ordered Mg₀.₄Zn₀.₆Se (space group R3m)
functional: PBE+D3(BJ)
remark: doubtful: it includes the strain energy of another functional's geometry
E_f: -0.87 eV/atom

AlGd₃C (space group Pm3̄m), (001) in-plane biaxial strain of +1%
functional: r2SCAN
N(E) within ~0.2 eV of EF: 0.399 states/eV per atom
spin polarization ratio near the Fermi energy: -20.07 %
highest spin magnetic moment among all atomic sites: 6.830 μ_B

HgMg₅S₃Te₃ (space group P3m1)
functional: PBE
calculated band-gap energy: 0.48 eV

ScYN2 (space group I41/amd)
functional: MACE-MPA-0 (machine-learned potential)
E_f: -1.79 eV/atom

YSc3In2N6 (space group Cm), -2.25% uniaxial strain along [100]
functional: PBE
a-axis lattice constant: 14.07 angstrom
b-axis lattice constant: 3.323 angstrom
unit-cell edge length c: 6.560 angstrom
density: 5.957 g/cm^3
avg. NN distance rNN: 2.237 angstrom
shortest center-to-vertex distance in the In coordination polyhedron: 2.249 angstrom

Al8Te4Se3S (space group P3m1)
functional: HSE06@PBE
calculated band-gap energy: 1.58 eV

WNb₃O₈ (space group C2/m)
functional: PBEsol
volume: 11.5 Å^3/atom

SnAl₃Co₂ (space group Fd3̄m)
functional: PBE
volume: 15.0 Å^3/atom